Formula  Space group  System  Functional  Isomer shift against EuF3 (Eu) [mm/s]
Am$_3$EuO$_{16}$V$_4$  P$\bar{4}$m2, no. 115  151Eu Mössbauer spectrum  r²SCAN  -3.2